DFT results

MS0 run on PdNiGaAl (P4mm) finished: mean atomic volume = 13 Å³/atom
HSE run on ordered In0.5Ga0.5P0.5Sb0.5 (P222_1), using the InGaPAs cell parameters finished: calculated smallest valence-to-conduction band gap at the same k-point = 0.761 eV
GGA-PBEsol run on SrCaMgAsP (Cmc2_1) finished: incompressibility = 47 GPa
HSE run on CuCNTe (R3m) finished: calculated band gap Eg = 2.4 eV
GGA-PBEsol run on ordered In0.2Ga0.8P0.2As0.8 (R3m), P = 3 GPa (remark: without LO-TO splitting) finished: ω_max(Γ) = 370 1/cm
LAK run on Pb2SnSTe2 (P3m1), P = 1.5 GPa finished: mean atomic volume = 33 Å³/atom
GGA-PBEsol run on Hf4CO (P2/m) finished: E_f = -1.2 eV atom⁻¹
MACE-MPA-0 (machine-learned potential) run on PtCuGa (P6_3/mmc) finished: E_f = -0.4 eV atom⁻¹
evGW0@r2SCAN run on Sb2O3 (P21/c), -1.2% biaxial strain in the (010) plane finished: calculated band gap Eg = 3.5 eV; vs experimental value: unstrained Sb2O3 (phase not stated): band gap = 4.2 eV
r2SCAN+rVV10 run on ZrSeTe (C2/m), -1.6% [100] uniaxial strain finished: near-Fermi-level density of states (DOS, window half-width ≈ 0.2 eV) = 0.078 states/eV per atom, E_strain = 0.704 meV per atom, stress along the uniaxial loading direction (positive for tension) = -0.516 GPa
r²SCAN run on rock-salt TiC finished: near-Fermi-level density of states (DOS, window half-width ≈ 0.4 eV) = 0.138 states/eV per atom, G_VRH = 191.3 GPa, Young's modulus E in the Hill approximation = 461.6 GPa, highest Gamma-point phonon wavenumber of the calculated cell = 702.7 1/cm, polycrystalline Poisson's ratio ν (Hill average) = 0.207, longitudinal acoustic velocity (polycrystalline average) = 10.29 km s⁻¹; vs experimental value: shear modulus = 183 GPa (polycrystal, 298 K), Young's modulus = 470 GPa (fcc), Poisson's ratio = 0.19 (face centered cubic), longitudinal speed of sound = 10.03 km/s (298 K)
HISS run on MoPt3 (P6_3/mmc) finished: mean atomic volume = 15 Å³/atom
MS-PBEl run on MgZrAuZn (F-43m), using the MgZrAuAg cell parameters finished: near-Fermi-level density of states (DOS, window half-width ≈ 0.2 eV) = 0.406 states/eV per atom, average band velocity magnitude at EF = 5.819 10⁵ m/s
PET-OMat-S (machine-learned potential) run on LaCuPdIn (R3m) (remark: without LO-TO splitting) finished: ω_max(Γ) = 169 1/cm
PET-MAD-S 1.6 (machine-learned potential) run on Cd2Zn4S3Se3 (P3m1) (remark: without LO-TO splitting) finished: ω_max(Γ) = 322 1/cm
GGA-PBEsol run on SrInClBr2 (P2_1/m), (001) in-plane biaxial strain of -1.2% finished: mean atomic volume = 32 Å³/atom
r2SCAN+SOC run on HfMg (P4/nmm) finished: mean atomic volume = 22 Å³/atom
GGA-PBEsol run on Ba2ZnCuAl6 (R-3m) (remark: without LO-TO splitting) finished: ω_max(Γ) = 381 1/cm
GGA-PBEsol run on Ca4SnAs7 (Cm) finished: near-Fermi-level density of states (DOS, window half-width ≈ 0.4 eV) = 0.246 states/eV per atom, G_VRH = 24.83 GPa, Young's modulus E in the Hill approximation = 63.70 GPa, highest Gamma-point phonon wavenumber of the calculated cell = 239.3 1/cm, polycrystalline Poisson's ratio ν (Hill average) = 0.283, longitudinal acoustic velocity (polycrystalline average) = 4.066 km s⁻¹
PET-OMat-S (machine-learned potential) run on In6PAs3Sb2 (P3m1) (remark: without LO-TO splitting) finished: ω_max(Γ) = 283 1/cm
GGA-PBEsol run on Au3N (Pm-3m) finished: calculated smallest valence-to-conduction band gap at the same k-point = 0.909 eV
SOGGA run on BaSr2AlO (P4/mmm) finished: incompressibility = 41 GPa
WC run on ordered Cu2ZrSe1.5S1.5 (Cm) finished: calculated smallest valence-to-conduction band gap at the same k-point = 0.569 eV
GGA-PBEsol run on ScMnPt2 (I4/mmm) finished: mean atomic volume = 16 Å³/atom